DFT results

Task: estimate the r2SCAN+rVV10 result for a nonpolar o-phase (Pbcn) HfO₂ (110) film with 4 layers of metal ions and vacuum on both sides (indexed on a 4.9 × 5.7 × 5.2 Å cell, bare) (remark: this method missed its lab check).
Answer: expansion (+) or contraction (−) of the 1–2 cation layer spacing relative to bulk (numbering starts at the outermost layer, both faces averaged) -0.6 % and expansion (+) or contraction (−) of the 2–3 cation layer spacing relative to bulk (numbering starts at the outermost layer, both faces averaged) -0.6 %

Q: What does r2SCAN+rVV10 give for a freestanding ZrO₂ membrane with (110) faces and 6 cation layers, derived from the tetragonal P42/nmc polymorph (indexed on a 3.6 × 3.6 × 5.2 Å cell, with 1 NH3 taken up on each face per 26 Å² cell) (remark: not checked against measurements; it may have no barrier to the lower form; sensitive to the arrangement of H; only metastable)?
A: The cation interlayer relaxation Δd_1,2 vs. bulk (counted from the higher-E_vac surface) is 0.9 %, the cation interlayer relaxation Δd_2,3 vs. bulk (counted from the higher-E_vac surface) is 0.2 %, the cation interlayer relaxation Δd_3,4 vs. bulk (counted from the higher-E_vac surface) is 0.1 %, the cation interlayer relaxation Δd_4,5 vs. bulk (counted from the higher-E_vac surface) is 1.0 % and the cation interlayer relaxation Δd_5,6 vs. bulk (counted from the higher-E_vac surface) is -0.6 %.

Q: What does r2SCAN+rVV10 give for a freestanding Hf₀.₅Zr₀.₅O₂ membrane with (112) faces and 7 cation layers, derived from the tetragonal P42/nmc polymorph (indexed on a 3.6 × 3.6 × 5.2 Å cell, Hf and Zr in alternate planes, bare) (remark: this method missed its lab check; the film left that phase as it relaxed, and what it became depends on the search)?
A: The expansion (+) or contraction (−) of the 1–2 cation layer spacing relative to bulk (numbering starts at the outermost layer, both faces averaged) is -19.0 %, the expansion (+) or contraction (−) of the 2–3 cation layer spacing relative to bulk (numbering starts at the outermost layer, both faces averaged) is 15.8 % and the expansion (+) or contraction (−) of the 3–4 cation layer spacing relative to bulk (numbering starts at the outermost layer, both faces averaged) is -2.7 %.